DFT results

A Lu_Nb center in tetragonal Nb₄O₅ (P4₂/nmc, No. 137) (on 1 of 16 sublattice sites) was studied in mBEEF (remark: doubtful: it includes the strain energy of another functional's geometry), where its ΔE_sub equals -1.43 eV.
Within HSEsol, the (010) surface of monoclinic yttrium niobate (P2/c, No. 13) (thickness t = 5.4 Å) is found to have a CBM depth below vacuum of 2.64 eV.